Formula & System & Functional & Remark & Result \\
\hline
HCOO adsorbed on F-precovered Mo(110) with 7.1 F atoms per nm² & 1.12 nm² cell & RPBE//rev-vdW-DF2 & the same calculation in rev-vdW-DF2 missed its lab check on clean surfaces; the layer rearranges into a higher form than its reference, and a lower one may exist & formation energy (gas-phase references: H₂O, CH₄, H₂) 1.68 eV; adsorption energy relative to that on the clean surface (positive = destabilized) 0.70 eV \\
atomic H on CN-precovered Ru(0001) (2.5 CN/nm²) & 1.59 nm² cell & optB88-vdW//rev-vdW-DF2 & the same calculation in rev-vdW-DF2 missed its lab check on clean surfaces & formation energy relative to H₂(g) -0.52 eV \\
C2 adsorbed on O-precovered Rh(111) with 7.9 O atoms per nm² & 1.01 nm² cell & optB88-vdW//rev-vdW-DF2 & the same calculation in rev-vdW-DF2 missed its lab check on clean surfaces; the layer rearranges into a higher form than its reference, and a lower one may exist; the search may have missed a lower arrangement of the layer & formation energy relative to CH₄(g) and H₂(g) 5.47 eV; adsorption energy relative to that on the clean surface (positive = destabilized) 1.84 eV \\
OH adsorbed on the Al/Rh-terminated RhAl(110) surface & - & rev-vdW-DF2 & this method missed its lab check & formation energy relative to H₂O(g) and H₂(g) -0.68 eV \\
an interstitial N2 molecule in amorphous InGaZnO4 of low density (4.75 g/cm³) & at a site beside a void where it rests at charge 0 as an N2 molecule, with N bonded to no metal, and N bonded to no metal, Fermi level at the conduction band minimum, against N2 gas & DD-PBE0 & a learned potential made the glass; not checked against measurements; without dispersion; one site in one model & energy of formation for charge state 0 -0.02 eV \\
Ta(HCl)NCl₃ adsorbed on the N-terminated (101̄1) surface of ε-TaN & - & RPBE//rev-vdW-DF2 & the same calculation in rev-vdW-DF2 missed its lab check; some starts fell apart, so it may be short-lived & reaction energy to form it from solid tantalum and gaseous HCl, NH₃ and H₂ -5.30 eV \\
oxygen interstitial defect in a-In-Zn-O, In/Zn = 1/2 & at a site where it rests at charge 0 as a peroxide ion, with O bonded to Zn at 2.04 Å, Zn at 2.05 Å, Zn at 2.11 Å, and O bonded to Zn at 2.01 Å, Zn at 2.02 Å, Fermi level at the conduction band minimum, against ½O2 & HISS & a learned potential made the glass; not checked against measurements, and a related check on crystals missed; a single hole may be bound too weakly; one site in one model & energy of formation for charge state -1 -0.01 eV \\
OH* on Cu(111) & - & optB88-vdW//rev-vdW-DF2 & the same calculation in rev-vdW-DF2 missed its lab check & formation energy relative to H₂O(g) and H₂(g) -0.14 eV \\